Calculated properties

With Boltzmann equation in PET-MAD (on a structure that the potential relaxed and DFT didn't), we obtain for LiRb2SbTe4 (I-42m) (temperature: 300) an average κ_L at 300 K (MLIP, BTE) of 0.50 W/(m K), a lattice thermal conductivity (LTC) along the highest-LTC direction, MLFF-based BTE, 300 K of 0.50 W/(m K), a lattice contribution to the thermal conductivity at 300 K, minimized over direction (Boltzmann equation, ML interatomic potential) of 0.40 W/(m K), a κ_L anisotropy (max/min) at 300 K from the phonon BTE with an ML potential of 1.18, a direction-averaged LTC in the isotopically pure limit at 300 K (MLP-based phonon BTE) of 0.50 W/(m K) and an average phonon linewidth-to-frequency ratio at 300 K from the Boltzmann transport equation with a machine-learned interatomic potential of 6.3 %. Calculations on RhAlO3 (R3c) (temperature: 300, grain: 20) with Boltzmann equation in PET-MAD, on a structure that the potential relaxed and DFT didn't yield an average κ_L at 300 K (MLIP, BTE) of 35.40 W/(m K), a lattice thermal conductivity (LTC) along the highest-LTC direction, MLFF-based BTE, 300 K of 36.30 W/(m K), a lattice contribution to the thermal conductivity at 300 K, minimized over direction (Boltzmann equation, ML interatomic potential) of 34.95 W/(m K), a κ_L anisotropy (max/min) at 300 K from the phonon BTE with an ML potential of 1.04, a direction-averaged LTC in the isotopically pure limit at 300 K (MLP-based phonon BTE) of 35.43 W/(m K) and an average phonon linewidth-to-frequency ratio at 300 K from the Boltzmann transport equation with a machine-learned interatomic potential of 0.6 %. With Boltzmann equation in PET-MAD (on a structure that the potential relaxed and DFT didn't), we obtain for PtCaO2 (C2/m) (temperature: 300, grain: 20) an average κ_L at 300 K (MLIP, BTE) of 21.50 W/(m K), a lattice thermal conductivity (LTC) along the highest-LTC direction, MLFF-based BTE, 300 K of 41.10 W/(m K), a lattice contribution to the thermal conductivity at 300 K, minimized over direction (Boltzmann equation, ML interatomic potential) of 8.60 W/(m K), a κ_L anisotropy (max/min) at 300 K from the phonon BTE with an ML potential of 4.79, a direction-averaged LTC in the isotopically pure limit at 300 K (MLP-based phonon BTE) of 21.70 W/(m K) and an average phonon linewidth-to-frequency ratio at 300 K from the Boltzmann transport equation with a machine-learned interatomic potential of 1.5 %. Calculations on BiSrRbO3 (P-3m1) (temperature: 300) with Boltzmann equation in PET-MAD, on a structure that the potential relaxed and DFT didn't yield an average κ_L at 300 K (MLIP, BTE) of 1.23 W/(m K), a lattice thermal conductivity (LTC) along the highest-LTC direction, MLFF-based BTE, 300 K of 1.25 W/(m K), a lattice contribution to the thermal conductivity at 300 K, minimized over direction (Boltzmann equation, ML interatomic potential) of 1.22 W/(m K), a κ_L anisotropy (max/min) at 300 K from the phonon BTE with an ML potential of 1.03, a direction-averaged LTC in the isotopically pure limit at 300 K (MLP-based phonon BTE) of 1.24 W/(m K) and an average phonon linewidth-to-frequency ratio at 300 K from the Boltzmann transport equation with a machine-learned interatomic potential of 6.1 %. Calculations on KTaB2O6 (R-3) (temperature: 300) with Boltzmann equation in PET-MAD, on a structure that the potential relaxed and DFT didn't yield an average κ_L at 300 K (MLIP, BTE) of 2.72 W/(m K), a lattice thermal conductivity (LTC) along the highest-LTC direction, MLFF-based BTE, 300 K of 3.56 W/(m K), a lattice contribution to the thermal conductivity at 300 K, minimized over direction (Boltzmann equation, ML interatomic potential) of 1.02 W/(m K), a κ_L anisotropy (max/min) at 300 K from the phonon BTE with an ML potential of 3.50, a direction-averaged LTC in the isotopically pure limit at 300 K (MLP-based phonon BTE) of 2.74 W/(m K) and an average phonon linewidth-to-frequency ratio at 300 K from the Boltzmann transport equation with a machine-learned interatomic potential of 3.8 %. Calculations on boron monosulfide (I4/m) (temperature: 300) with Boltzmann equation in PET-MAD, on a structure that the potential relaxed and DFT didn't yield an average κ_L at 300 K (MLIP, BTE) of 64.87 W/(m K), a lattice thermal conductivity (LTC) along the highest-LTC direction, MLFF-based BTE, 300 K of 120.42 W/(m K), a lattice contribution to the thermal conductivity at 300 K, minimized over direction (Boltzmann equation, ML interatomic potential) of 37.1 W/(m K), a κ_L anisotropy (max/min) at 300 K from the phonon BTE with an ML potential of 3.25, a direction-averaged LTC in the isotopically pure limit at 300 K (MLP-based phonon BTE) of 70.00 W/(m K) and an average phonon linewidth-to-frequency ratio at 300 K from the Boltzmann transport equation with a machine-learned interatomic potential of 0.3 %. With Boltzmann equation in PET-MAD, on a structure that the potential relaxed and DFT didn't, we obtain for Hg2GeS4 (P-42m) (temperature: 300) an average κ_L at 300 K (MLIP, BTE) of 1.28 W/(m K), a lattice thermal conductivity (LTC) along the highest-LTC direction, MLFF-based BTE, 300 K of 1.33 W/(m K), a lattice contribution to the thermal conductivity at 300 K, minimized over direction (Boltzmann equation, ML interatomic potential) of 1.17 W/(m K), a κ_L anisotropy (max/min) at 300 K from the phonon BTE with an ML potential of 1.14, a direction-averaged LTC in the isotopically pure limit at 300 K (MLP-based phonon BTE) of 1.28 W/(m K) and an average phonon linewidth-to-frequency ratio at 300 K from the Boltzmann transport equation with a machine-learned interatomic potential of 4.2 %. With Boltzmann equation in PET-MAD, on a structure that the potential relaxed and DFT didn't, we obtain for zirconium(II) iodide (P6_3/mmc) (temperature: 300) an average κ_L at 300 K (MLIP, BTE) of 8.28 W/(m K), a lattice thermal conductivity (LTC) along the highest-LTC direction, MLFF-based BTE, 300 K of 12.13 W/(m K), a lattice contribution to the thermal conductivity at 300 K, minimized over direction (Boltzmann equation, ML interatomic potential) of 0.58 W/(m K), a κ_L anisotropy (max/min) at 300 K from the phonon BTE with an ML potential of 20.74, a direction-averaged LTC in the isotopically pure limit at 300 K (MLP-based phonon BTE) of 8.33 W/(m K) and an average phonon linewidth-to-frequency ratio at 300 K from the Boltzmann transport equation with a machine-learned interatomic potential of 0.8 %. With Boltzmann equation in PET-MAD, on a structure that the potential relaxed and DFT didn't, we obtain for Pd3Rb2Te4 (Fddd) (temperature: 300) an average κ_L at 300 K (MLIP, BTE) of 0.39 W/(m K), a lattice thermal conductivity (LTC) along the highest-LTC direction, MLFF-based BTE, 300 K of 0.52 W/(m K), a lattice contribution to the thermal conductivity at 300 K, minimized over direction (Boltzmann equation, ML interatomic potential) of 0.19 W/(m K), a κ_L anisotropy (max/min) at 300 K from the phonon BTE with an ML potential of 2.76, a direction-averaged LTC in the isotopically pure limit at 300 K (MLP-based phonon BTE) of 0.39 W/(m K) and an average phonon linewidth-to-frequency ratio at 300 K from the Boltzmann transport equation with a machine-learned interatomic potential of 4.1 %. With Boltzmann equation in PET-MAD (on a structure that the potential relaxed and DFT didn't), we obtain for SrTeS2 (P-42_1m) (temperature: 300) an average κ_L at 300 K (MLIP, BTE) of 1.10 W/(m K), a lattice thermal conductivity (LTC) along the highest-LTC direction, MLFF-based BTE, 300 K of 1.50 W/(m K), a lattice contribution to the thermal conductivity at 300 K, minimized over direction (Boltzmann equation, ML interatomic potential) of 0.90 W/(m K), a κ_L anisotropy (max/min) at 300 K from the phonon BTE with an ML potential of 1.76, a direction-averaged LTC in the isotopically pure limit at 300 K (MLP-based phonon BTE) of 1.10 W/(m K) and an average phonon linewidth-to-frequency ratio at 300 K from the Boltzmann transport equation with a machine-learned interatomic potential of 5.5 %. With Boltzmann equation in PET-MAD, on a structure that the potential relaxed and DFT didn't, we obtain for λ-ditantalum pentoxide (temperature: 300) an average κ_L at 300 K (MLIP, BTE) of 6.91 W/(m K), a lattice thermal conductivity (LTC) along the highest-LTC direction, MLFF-based BTE, 300 K of 10.84 W/(m K), a lattice contribution to the thermal conductivity at 300 K, minimized over direction (Boltzmann equation, ML interatomic potential) of 4.68 W/(m K), a κ_L anisotropy (max/min) at 300 K from the phonon BTE with an ML potential of 2.32, a direction-averaged LTC in the isotopically pure limit at 300 K (MLP-based phonon BTE) of 6.91 W/(m K) and an average phonon linewidth-to-frequency ratio at 300 K from the Boltzmann transport equation with a machine-learned interatomic potential of 3.8 %. In experiments on Ta2O5 (phase not stated), the thermal conductivity is 0.12 W/(m K) (cross-plane, 0.5-2.0 um sputtered film on silicon). Calculations on PtGeSb (P2_1/c) (temperature: 300) with Boltzmann equation in PET-MAD, on a structure that the potential relaxed and DFT didn't yield an average κ_L at 300 K (MLIP, BTE) of 9.51 W/(m K), a lattice thermal conductivity (LTC) along the highest-LTC direction, MLFF-based BTE, 300 K of 11.89 W/(m K), a lattice contribution to the thermal conductivity at 300 K, minimized over direction (Boltzmann equation, ML interatomic potential) of 5.88 W/(m K), a κ_L anisotropy (max/min) at 300 K from the phonon BTE with an ML potential of 2.02, a direction-averaged LTC in the isotopically pure limit at 300 K (MLP-based phonon BTE) of 9.62 W/(m K) and an average phonon linewidth-to-frequency ratio at 300 K from the Boltzmann transport equation with a machine-learned interatomic potential of 0.6 %. With Boltzmann equation in PET-MAD, on a structure that the potential relaxed and DFT didn't, we obtain for AgLaO3 (Pnma) (temperature: 300) an average κ_L at 300 K (MLIP, BTE) of 5.12 W/(m K), a lattice thermal conductivity (LTC) along the highest-LTC direction, MLFF-based BTE, 300 K of 7.56 W/(m K), a lattice contribution to the thermal conductivity at 300 K, minimized over direction (Boltzmann equation, ML interatomic potential) of 3.15 W/(m K), a κ_L anisotropy (max/min) at 300 K from the phonon BTE with an ML potential of 2.40, a direction-averaged LTC in the isotopically pure limit at 300 K (MLP-based phonon BTE) of 5.14 W/(m K) and an average phonon linewidth-to-frequency ratio at 300 K from the Boltzmann transport equation with a machine-learned interatomic potential of 2.0 %. With Boltzmann equation in PET-MAD, on a structure that the potential relaxed and DFT didn't, we obtain for ZnCa2Br6 (Cm) (temperature: 300) an average κ_L at 300 K (MLIP, BTE) of 0.77 W/(m K), a lattice thermal conductivity (LTC) along the highest-LTC direction, MLFF-based BTE, 300 K of 0.95 W/(m K), a lattice contribution to the thermal conductivity at 300 K, minimized over direction (Boltzmann equation, ML interatomic potential) of 0.65 W/(m K), a κ_L anisotropy (max/min) at 300 K from the phonon BTE with an ML potential of 1.48, a direction-averaged LTC in the isotopically pure limit at 300 K (MLP-based phonon BTE) of 0.77 W/(m K) and an average phonon linewidth-to-frequency ratio at 300 K from the Boltzmann transport equation with a machine-learned interatomic potential of 3.8 %. Calculations on rocksaline MoMgN2 (temperature: 300) with Boltzmann equation in PET-MAD, on a structure that the potential relaxed and DFT didn't yield an average κ_L at 300 K (MLIP, BTE) of 45.54 W/(m K), a lattice thermal conductivity (LTC) along the highest-LTC direction, MLFF-based BTE, 300 K of 56.02 W/(m K), a lattice contribution to the thermal conductivity at 300 K, minimized over direction (Boltzmann equation, ML interatomic potential) of 24.6 W/(m K), a κ_L anisotropy (max/min) at 300 K from the phonon BTE with an ML potential of 2.28, a direction-averaged LTC in the isotopically pure limit at 300 K (MLP-based phonon BTE) of 56.36 W/(m K) and an average phonon linewidth-to-frequency ratio at 300 K from the Boltzmann transport equation with a machine-learned interatomic potential of 0.4 %. With Boltzmann equation in PET-MAD, on a structure that the potential relaxed and DFT didn't, we obtain for K3Ba2Sb3 (I-42m) (temperature: 300) an average κ_L at 300 K (MLIP, BTE) of 0.48 W/(m K), a lattice thermal conductivity (LTC) along the highest-LTC direction, MLFF-based BTE, 300 K of 0.56 W/(m K), a lattice contribution to the thermal conductivity at 300 K, minimized over direction (Boltzmann equation, ML interatomic potential) of 0.32 W/(m K), a κ_L anisotropy (max/min) at 300 K from the phonon BTE with an ML potential of 1.71, a direction-averaged LTC in the isotopically pure limit at 300 K (MLP-based phonon BTE) of 0.48 W/(m K) and an average phonon linewidth-to-frequency ratio at 300 K from the Boltzmann transport equation with a machine-learned interatomic potential of 4.5 %. Calculations on hafnium(IV) oxide (Pbcn) (temperature: 300) with Boltzmann equation in PET-MAD (on a structure that the potential relaxed and DFT didn't) yield an average κ_L at 300 K (MLIP, BTE) of 12.30 W/(m K), a lattice thermal conductivity (LTC) along the highest-LTC direction, MLFF-based BTE, 300 K of 14.00 W/(m K), a lattice contribution to the thermal conductivity at 300 K, minimized over direction (Boltzmann equation, ML interatomic potential) of 9.10 W/(m K), a κ_L anisotropy (max/min) at 300 K from the phonon BTE with an ML potential of 1.54, a direction-averaged LTC in the isotopically pure limit at 300 K (MLP-based phonon BTE) of 12.40 W/(m K) and an average phonon linewidth-to-frequency ratio at 300 K from the Boltzmann transport equation with a machine-learned interatomic potential of 1.4 %. Measurements on HfO2 (phase not stated) find a thermal conductivity of 1.73 W/(m K) (ceramic). Calculations on HfMgBi2O6 (P2_1/c) (temperature: 300) with Boltzmann equation in PET-MAD, on a structure that the potential relaxed and DFT didn't yield an average κ_L at 300 K (MLIP, BTE) of 1.59 W/(m K), a lattice thermal conductivity (LTC) along the highest-LTC direction, MLFF-based BTE, 300 K of 1.84 W/(m K), a lattice contribution to the thermal conductivity at 300 K, minimized over direction (Boltzmann equation, ML interatomic potential) of 1.40 W/(m K), a κ_L anisotropy (max/min) at 300 K from the phonon BTE with an ML potential of 1.31, a direction-averaged LTC in the isotopically pure limit at 300 K (MLP-based phonon BTE) of 1.60 W/(m K) and an average phonon linewidth-to-frequency ratio at 300 K from the Boltzmann transport equation with a machine-learned interatomic potential of 5.5 %. With Boltzmann equation in PET-MAD, on a structure that the potential relaxed and DFT didn't, we obtain for TaAgNa2O4 (P2/c) (temperature: 300) an average κ_L at 300 K (MLIP, BTE) of 1.78 W/(m K), a lattice thermal conductivity (LTC) along the highest-LTC direction, MLFF-based BTE, 300 K of 2.81 W/(m K), a lattice contribution to the thermal conductivity at 300 K, minimized over direction (Boltzmann equation, ML interatomic potential) of 0.92 W/(m K), a κ_L anisotropy (max/min) at 300 K from the phonon BTE with an ML potential of 3.06, a direction-averaged LTC in the isotopically pure limit at 300 K (MLP-based phonon BTE) of 1.78 W/(m K) and an average phonon linewidth-to-frequency ratio at 300 K from the Boltzmann transport equation with a machine-learned interatomic potential of 4.0 %. Calculations on Ba2HgAs2 (Ibam) (temperature: 300) with Boltzmann equation in PET-MAD, on a structure that the potential relaxed and DFT didn't yield an average κ_L at 300 K (MLIP, BTE) of 0.59 W/(m K), a lattice thermal conductivity (LTC) along the highest-LTC direction, MLFF-based BTE, 300 K of 0.64 W/(m K), a lattice contribution to the thermal conductivity at 300 K, minimized over direction (Boltzmann equation, ML interatomic potential) of 0.55 W/(m K), a κ_L anisotropy (max/min) at 300 K from the phonon BTE with an ML potential of 1.17, a direction-averaged LTC in the isotopically pure limit at 300 K (MLP-based phonon BTE) of 0.59 W/(m K) and an average phonon linewidth-to-frequency ratio at 300 K from the Boltzmann transport equation with a machine-learned interatomic potential of 5.9 %. Calculations on Cu2SmKAs2 (P-3m1) (temperature: 300) with Boltzmann equation in PET-OMat, on a structure that the potential relaxed and DFT didn't yield an average κ_L at 300 K (MLIP, BTE) of 3.46 W/(m K), a lattice thermal conductivity (LTC) along the highest-LTC direction, MLFF-based BTE, 300 K of 4.71 W/(m K), a lattice contribution to the thermal conductivity at 300 K, minimized over direction (Boltzmann equation, ML interatomic potential) of 0.96 W/(m K), a κ_L anisotropy (max/min) at 300 K from the phonon BTE with an ML potential of 4.89, a direction-averaged LTC in the isotopically pure limit at 300 K (MLP-based phonon BTE) of 3.51 W/(m K) and an average phonon linewidth-to-frequency ratio at 300 K from the Boltzmann transport equation with a machine-learned interatomic potential of 1.8 %. With Boltzmann equation in PET-MAD (on a structure that the potential relaxed and DFT didn't), we obtain for SrTa2S4 (Pmm2) (temperature: 300) an average κ_L at 300 K (MLIP, BTE) of 7.00 W/(m K), a lattice thermal conductivity (LTC) along the highest-LTC direction, MLFF-based BTE, 300 K of 10.10 W/(m K), a lattice contribution to the thermal conductivity at 300 K, minimized over direction (Boltzmann equation, ML interatomic potential) of 3.70 W/(m K), a κ_L anisotropy (max/min) at 300 K from the phonon BTE with an ML potential of 2.77, a direction-averaged LTC in the isotopically pure limit at 300 K (MLP-based phonon BTE) of 7.10 W/(m K) and an average phonon linewidth-to-frequency ratio at 300 K from the Boltzmann transport equation with a machine-learned interatomic potential of 0.9 %. With Boltzmann equation in PET-MAD, on a structure that the potential relaxed and DFT didn't, we obtain for LaKSe3 (Pmmn) (temperature: 300) an average κ_L at 300 K (MLIP, BTE) of 0.89 W/(m K), a lattice thermal conductivity (LTC) along the highest-LTC direction, MLFF-based BTE, 300 K of 1.34 W/(m K), a lattice contribution to the thermal conductivity at 300 K, minimized over direction (Boltzmann equation, ML interatomic potential) of 0.65 W/(m K), a κ_L anisotropy (max/min) at 300 K from the phonon BTE with an ML potential of 2.06, a direction-averaged LTC in the isotopically pure limit at 300 K (MLP-based phonon BTE) of 0.90 W/(m K) and an average phonon linewidth-to-frequency ratio at 300 K from the Boltzmann transport equation with a machine-learned interatomic potential of 7.0 %. Calculations on Cu2Sr2Li3N3 (Cmmm) (temperature: 300) with Boltzmann equation in PET-MAD, on a structure that the potential relaxed and DFT didn't yield an average κ_L at 300 K (MLIP, BTE) of 10.12 W/(m K), a lattice thermal conductivity (LTC) along the highest-LTC direction, MLFF-based BTE, 300 K of 19.27 W/(m K), a lattice contribution to the thermal conductivity at 300 K, minimized over direction (Boltzmann equation, ML interatomic potential) of 3.27 W/(m K), a κ_L anisotropy (max/min) at 300 K from the phonon BTE with an ML potential of 5.89, a direction-averaged LTC in the isotopically pure limit at 300 K (MLP-based phonon BTE) of 10.40 W/(m K) and an average phonon linewidth-to-frequency ratio at 300 K from the Boltzmann transport equation with a machine-learned interatomic potential of 2.0 %.